Calculated properties

tetragonal lanthanum bismuth aluminum oxide (La₂BiAlO₆) [No. 123] / PET-OMat-S (machine-learned potential) (remark: without LO-TO splitting) / maximum zone-center phonon frequency (no LO-TO splitting): 774 1/cm